DFT-r2SCAN gives C5Nb5Ti [C2/m] a density of 7.26 g/cm³, an energy above competing phases of 31 meV/atom, a cohesive energy of 7.53 eV/atom and a states at Fermi level of 0.33 per eV per atom.
DFT-r2SCAN gives a (111)-oriented surface of La2Zr2O7 (lanthanum zirconium oxide) [Fd-3m] (remark: may be polar) a surface energy of 1.49 J/m².